DFT results

| crystal | case | functional | remark | result |
|---|---|---|---|---|
| polar orthorhombic (Pca21) HfO2 with W on 6.25% of the cation sites and compensating vacancies on 3.12% of the cation sites | stress-free, one quasi-random Hf29W2O64 cell | HSE06 on r2SCAN+rVV10 geometries | not checked against measurements | theoretical energy gap (counting any defect levels) 3.83 eV |
| TiO₂ in the rutile structure | (110) film strained 25% of the way to the lattice of RhO2, space group Ima2 | HSE06 on r2SCAN+rVV10 geometries | not checked against measurements; its symmetry isn't settled | theoretical energy gap 3.39 eV |
| boron-doped wurtzite Ga₀.₇₅Sc₀.₂₅N (8.33% of cation sites) | zero stress, one Ga₃₂Sc₁₂B₄N₄₈ special quasirandom structure (SQS) | HSE06 | this method missed its lab check | theoretical energy gap (counting any defect levels) 3.11 eV |
| Pca2₁ ZrO₂ | (101)-oriented film, +1% biaxial strain | r2SCAN+rVV10 | not checked against measurements | theoretical energy gap 4.40 eV |
| vacancy-compensated La-doped Pca2₁ HfO₂, La on 6.25% of cation sites and vacancies on 1.56% of O sites | (001) film, +1% biaxial strain, one Hf₃₀La₂O₆₃ SQS | HSE06 on r2SCAN+rVV10 geometries | not checked against measurements | theoretical energy gap (counting any defect levels) 5.02 eV |
| wz-AlN:Zn,Hf with 8.33% Zn and 8.33% Hf as percentages of all cation sites | (0001) film, -3% biaxial strain, one Al₄₀Zn₄Hf₄N₄₈ SQS | r2SCAN+rVV10 | the same calculation in HSE06 missed its lab check | theoretical energy gap (counting any defect levels) 2.84 eV |
| planar-constrained hexagonal h-AlN with 8.33% of the cations replaced by Ca and 4.17% by Ta | zero stress, one Al₄₂Ca₄Ta₂N₄₈ special quasirandom structure (SQS) | r2SCAN+rVV10 | the same calculation in HSE06 missed its lab check | theoretical energy gap (counting any defect levels) 2.10 eV |
| 180° domain boundary on (314̄0) in wurtzite AlN | array of kinks spaced 3.5 cells apart on an IDB*, wall moves as the kinks move, -3% equibiaxial strain in the (0001) plane | r2SCAN+rVV10 | not checked against measurements; small changes of the gap are unreliable | theoretical energy gap (of a single domain, on the supercell's k-mesh) 5.31 eV; theoretical energy gap (with the walls, on the supercell's k-mesh) 5.33 eV; E_VBM − E_VBM(single domain) -0.03 eV; conduction band minimum relative to that of a single domain -0.02 eV |
| layered hexagonal AlN (layers constrained to be planar) co-doped with 4.17% Hf on the cation sublattice and 4.17% C on the anion sublattice | zero stress, one Al₄₆Hf₂C₂N₄₆ special quasirandom structure (SQS) | LDA | the same calculation in HSE06 missed its lab check | theoretical energy gap (counting any defect levels) 3.22 eV |
| α-PbO2-type TiO2 with 1 Y for Ti and 1 Ta for Ti in 16 formula units | lowest arrangement found, stress-free, space group P1 | HSE06 on r2SCAN+rVV10 geometries | not checked against measurements; the α-PbO2-type cell's phonons weren't tested | theoretical energy gap 4.35 eV |
| polar orthorhombic (Pca21) ZrO2 with Ca on 3.12% of the cation sites and compensating vacancies on 1.56% of the O sites | clamped to the polar phase's (001) plane at -1% biaxial strain, in its own lowest orientation, one quasi-random Zr31CaO63 cell | LDA | not checked against measurements | theoretical energy gap (counting any defect levels) 3.48 eV |
| Pbcn HfO₂ with 12.5% Ta on the cation sublattice and 3.12% of the cation sites left vacant for charge compensation | zero stress, one Hf₂₇Ta₄O₆₄ special quasirandom structure (SQS) | HSE06 on r2SCAN+rVV10 geometries | not checked against measurements | theoretical energy gap (counting any defect levels) 5.72 eV |